DFT results

| formula | symmetry | method | ΔHf [eV atom⁻¹] |
|---|---|---|---|
| ordered AgIn0.5Ga0.5Te2 | I-42m | GGA-PBEsol | -0.2 |